We ran DFT-PBEsol on the (100) surface of bridgmanite (magnesium metasilicate) (slab thickness = 7.4 Å) and found that its surface formation energy is 1.61 J/m^2.
We ran EAM (force field) on the (100) surface of Co-Ni-Al compound Co2NiAl (I4/mmm) (slab thickness = 5.3 Å) and found that its surface formation energy is 1.68 J/m^2.
We ran SevenNet-0+D3(BJ) (machine-learned potential) on ordered In0.2Ga0.4Al0.4P(100) surface (Imm2) (slab thickness = 5.9 Å) and found that its surface formation energy is 0.99 J/m^2.
We ran DFT-PBE on the (100) surface of silver antimonide (Ag3Sb) (Pmmn) (slab thickness = 12.0 Å) (remark: doubtful: it includes the strain energy of another functional's geometry) and found that its surface formation energy is 0.42 J/m^2.
We ran PBEsol+D3 on the (101) surface of barium copper arsenide (BaCu2As2) (I4/mmm) (slab thickness = 11.8 Å) (remark: doubtful: it includes the strain energy of another functional's geometry) and found that its surface formation energy is 1.02 J/m^2.
When WC-type niobium nitride(11-20) surface (slab thickness = 7.3 Å) is calculated with rev-vdW-DF2 (remark: doubtful: it includes the strain energy of another functional's geometry), the surface formation energy is 3.32 J/m^2.
When the (010) surface of Si2GeN4 (P21/m) (4.4 Å film) is calculated with PET-OMat-S (machine-learned potential), the surface formation energy is 2.50 J/m^2.
When titanium monosilicide(100) surface (Cmmm) (slab thickness = 5.4 Å) is calculated with DFT-r2SCAN (remark: doubtful: it includes the strain energy of another functional's geometry), the surface formation energy is 1.58 J/m^2.
When the (110) surface of Ru2CoNi (Pmmm) (8.4 Å film) is calculated with DFT-PBE (remark: doubtful: it includes the strain energy of another functional's geometry), the surface formation energy is 2.10 J/m^2.
We ran DFT-r2SCAN on the (100) surface of Ru-Cu-Al compound RuCuAl4 (I422) (slab thickness = 8.9 Å) and found that its surface formation energy is 1.77 J/m^2.
We ran rigid-ion Morse (force field) on ordered Mg0.75Zn0.25O(11-20) surface (R-3m) (slab thickness = 6.0 Å) and found that its surface formation energy is 1.98 J/m^2.
We ran PET-MAD-S 1.6 (machine-learned potential) on ordered Zr0.5Ti0.5GeSi(100) surface (C2) (slab thickness = 8.7 Å) and found that its surface formation energy is 1.40 J/m^2.
When the (110) surface of Zn2GeO4 (I-42d) (10.1 Å film) is calculated with DFT-PBEsol, the surface formation energy is 0.96 J/m^2.
When the (10-10) surface of aluminum vanadium carbide (AlVC2) (P63mc) (slab thickness = 8.6 Å) is calculated with DFT (LDA) (remark: doubtful: it includes the strain energy of another functional's geometry), the surface formation energy is 2.06 J/m^2.
We ran DFT (LDA) on the (001) surface of Ti-Ga-Al compound Ti3GaAl2 (P2/m) (slab thickness = 20.8 Å) (remark: doubtful: it includes the strain energy of another functional's geometry) and found that its surface formation energy is 1.97 J/m^2.
When B5N2P3(010) surface (Imm2) (slab thickness = 22.2 Å) is calculated with DFT (LDA) (remark: doubtful: it includes the strain energy of another functional's geometry), the surface formation energy is 2.15 J/m^2.